DFT results

formula, space group, system, functional, remark, ¹⁸¹Ta hyperfine matrix eigenvalue with the smallest absolute value [MHz], principal ¹⁸¹Ta HFCC (second largest in magnitude) [MHz], largest-magnitude principal value of A(¹⁸¹Ta) [MHz]
HfO2, Pca21, "Mg on Hf's site next to Ta on Hf's site, charge 0, spin 1/2, about C1 symmetry, nucleus: Ta with 7 O at 1.86 to 2.22 Å, part of the defect, 3.49 Å from the atom with the most spin", DFT-HSE06, transition-metal guests' couplings missed their lab check; this charge is never the stable one; the PAW potential made test molecules' isotropic parts too large; the electron may be partly the host's own; the isotropic part lacks core polarization; in a test radical the isotropic part was over 25% off the all-electron value, -0.52, -0.77, -0.89
HfZrO₄, #7, "Ta–Mg complex (Ta_Hf–Mg_Hf), polar orthorhombic phase, Hf and Zr in alternate (001) planes, charge 0, spin 1/2, about C1 symmetry, nucleus: Ta with 7 O at 1.87 to 2.26 Å, part of the defect, 3.76 Å from the atom with the most spin", DFT-HSE06, transition-metal guests' couplings missed their lab check; the PAW potential made test molecules' isotropic parts too large; the isotropic part lacks core polarization; in a test radical the isotropic part was over 25% off the all-electron value, -2.34, -2.66, -3.28